* triclinic InV₃O₈ [P1, #1]: r²SCAN+U shifted to the HSE06 gap calculated optical absorption onset relative to Eg 0.16 eV, direct absorption onset at α = 10 μm⁻¹ 2.92 eV, direct absorption coefficient at 589 nm 0.00 per μm, theoretical maximum power conversion efficiency of a 0.5 μm thick solar cell from direct absorption 12.3 %
* tetragonal Cs₂Rb₄Au₂O [I4/mmm, #139]: r²SCAN bulk resistivity times mean free path along the axis where the product is largest 41.2 ×10⁻¹⁶ Ω m²
* Ba2AgZrTe5 [Cmc21]: r²SCAN+rVV10 shortest Ag–Te bond length 2.73 angstrom, shortest Zr–Te bond length 2.93 angstrom, shortest Ba–Te bond length 3.38 angstrom
* tetragonal CaCoFeF₆ [P4₂nm, #102]: r²SCAN+U volume magnetization μ0M 0.098 T